Relaxed structures from a DFT study of the aqueous cleavage of the Ti-O bond of Ti(OH)3-OSi(OH)3 (a cluster model of a silicate of Ti) by water; 3 further explicit waters, hydrolysis

They can include metastable forms and fragments. Learned potentials proposed many of the starting structures.

The products' complex (14 H, 11 O, 1 Si and 1 Ti atoms, singlet), relaxed in B3LYP-D4 in a continuum of water:
27
pbc="F F F"
O 2.389 1.753 1.681
Si 1.11 1.61 2.693
O 0.627 0.05 2.828
O 1.67 2.132 4.138
O -0.141 2.56 2.226
Ti -0.18 0.416 -1.046
O -1.12 1.78 -0.167
O 0.561 -1.523 -2.101
O 1.572 1.025 -0.806
O -2.301 -0.698 -1.448
O -0.207 -0.762 0.408
O -0.457 0.949 -2.792
O -0.437 -3.443 -0.41
H 2.196 1.499 0.742
H 0.284 -0.344 1.98
H 1.068 2.136 4.896
H 0.29 -1.608 -3.028
H 0.239 -2.335 -1.644
H 1.937 1.63 -1.472
H -2.501 -0.802 -2.392
H -2.31 -1.598 -1.085
H -0.572 2.319 1.363
H -0.354 -1.726 0.332
H -0.779 0.439 -3.549
H -1.408 2.552 -0.68
H -1.297 -3.852 -0.597
H 0.12 -4.16 -0.07

The products' complex (14 H, 11 O, 1 Si and 1 Ti atoms, singlet), relaxed in B3LYP-D4 in a continuum of water:
27
pbc="F F F"
O 1.203 0.008 2.483
Si 1.585 1.168 1.407
O 2.275 2.338 2.323
O 2.655 0.729 0.261
O 0.226 1.7 0.632
Ti -0.165 -0.85 -1.985
O -0.579 -2.341 -0.867
O 0.043 1.318 -2.01
O 1.714 -0.876 -1.633
O -0.669 -1.779 1.725
O -0.401 -1.251 -3.566
O -2.088 0.437 1.182
O -2.123 -0.133 -1.429
H 0.557 -0.699 2.221
H 2.73 3.066 1.876
H 2.333 0.125 -0.472
H -1.259 -2.973 -1.143
H 0.126 1.612 -1.06
H 2.334 -0.965 -2.372
H -0.625 -2.08 0.769
H -0.863 -2.563 2.26
H -0.657 1.364 0.934
H 0.863 1.604 -2.444
H -1.736 -0.409 1.56
H -2.849 0.701 1.72
H -2.418 0.655 -1.913
H -2.213 0.094 -0.461

The reactants' complex (14 H, 11 O, 1 Si and 1 Ti atoms, singlet), relaxed in B3LYP-D4 in a continuum of water:
27
pbc="F F F"
O -1.753 1.381 -2.061
Si -0.248 1.142 -1.463
O 0.757 1.359 -2.731
O 0.073 2.23 -0.246
O -0.06 -0.291 -0.757
Ti 0.518 -1.418 0.64
O 0.775 -2.1 2.349
O -1.606 -1.199 1.29
O 0.161 -3.046 -0.154
O 0.681 0.588 1.808
O 2.327 -1.16 0.164
O 3.13 0.309 -1.961
O -3.32 0.592 0.076
H -2.459 1.173 -1.406
H 1.679 1.033 -2.55
H 0.043 3.182 -0.419
H 3.753 0.976 -1.636
H -2.195 -0.523 0.874
H 0.08 -3.104 -1.119
H 0.466 1.345 1.214
H 0.053 0.646 2.544
H 3.008 -1.545 0.736
H 2.883 -0.227 -1.159
H 0.758 -1.625 3.192
H -1.777 -1.172 2.244
H -4.149 0.13 -0.128
H -3.58 1.324 0.659
